Computed values

## Pb₄SnSe₂Te₃ (Imm2, No. 44)
MACE-MPA-0 (machine-learned potential) results
formation energy per atom: -0.45 eV atom⁻¹

## chalcopyrite CuInTe₂, Ni_Cu, on 1 of 10 sublattice sites
r2SCAN+rVV10 results
total spin moment per cell: 1 Bohr magnetons
maximum local spin moment: 0.784 Bohr magnetons

## LiO (P6̄m2, No. 187), Vac_O⁰, O-rich environment, 48 atoms per supercell
SevenNet-0 (machine-learned potential) results
remark: doubtful: the cell, or its vacuum, may be too small for this result
formation energy: -0.37 eV

## CrPtPdNi (F222), Mn substituting for Cr, 1 in 8
PBEsol+DMFT results
maximum dynamically screened moment of a d shell in the paramagnetic state: 3.734 Bohr magnetons
maximum instantaneous local moment of a d shell: 3.867 Bohr magnetons

## chalcopyrite CdSiP₂
r2SCAN meta-GGA results
static dielectric constant κ: 12.1

## Sn₄GeS₄Se (Cm, No. 8), Geᵢ⁰, 30-atom cell, chemical potentials of the pure elements
HSE06 hybrid DFT results
remark: doubtful: it includes the strain energy of another functional's geometry
formation energy: 2.49 eV

## CsPbCl₂Br (Cmmm, No. 65), Tl_Pb, on 1 of 6 sublattice sites
BEEF-vdW results
substitutional energy: 1.39 eV

## Ni₅Cu₄ (I4/mmm, No. 139)
HSE06 hybrid DFT results
remark: doubtful: it includes the strain energy of another functional's geometry
formation energy per atom: 0.07 eV atom⁻¹

## AgInBi (F-43m), (110) surface, 9.6 Å film
PBEsol+D3(BJ) results
remark: doubtful: it includes the strain energy of another functional's geometry
E_surf: 0.87 J m-2

## LaYSbTe (R3m, No. 160), Bi_Sb, on 1 of 7 sublattice sites
HSEsol results
DOS near EF (about ±0.4 eV): 0.371 states/eV per atom

## ScSbTe₃ (Pnma, No. 62)
BEEF-vdW results
remark: doubtful: it includes the strain energy of another functional's geometry
formation energy per atom: -0.65 eV atom⁻¹

## Fr2Se3 (Cmc21)
PET-MAD-S 1.6 (machine-learned potential) results
GH: 4.78 GPa
isotropic Young's modulus in the Voigt–Reuss–Hill (VRH) scheme: 12.26 GPa
ν (Hill average): 0.283
longitudinal wave velocity of the polycrystalline aggregate: 1.690 km/s
transverse wave speed cT in a polycrystalline solid: 0.930 km/s
elastic Debye temperature θD: 89.46 K

## NbBSe (R-3m)
MS-PBEl results
remark: doubtful: it includes the strain energy of another functional's geometry
formation energy per atom: -0.82 eV atom⁻¹

## GaAl₂BAs₄ (R3m, No. 160), Si_Ga, on 1 of 4 sublattice sites
r2SCAN meta-GGA results
calculated largest gap near EF: 0.699 eV
calculated energy gap between occupied and unoccupied states: 0.000 eV

## Zr2NiZn3, (10-10) film, about 9 Å thick (on the ordered crystal's own axes)
BEEF-vdW results
remark: doubtful
E_vac − EF: 3.86 eV

## hafnon (HfSiO₄), Pd_Hf, on 1 of 8 sublattice sites
r2SCAN meta-GGA results
lattice parameter along the a axis: 6.548 Å
lattice parameter c: 6.027 Å
average distance from the dopant site to its 8 nearest neighbors: 2.235 Å
relative change in volume per atom: -0.125 %